Calculations on GeSbS3 in R-3, rhombohedral with r²SCAN+D3(BJ) yield a lowest optical phonon at the zone centre (negative if imaginary) of -31.18 cm⁻¹.

With DFT-HSE06, we obtain for Sn3Rh4Nb4Sb in P-43m, cubic (-0.5% equibiaxial strain in (111)) a computed band gap of 0.00 eV.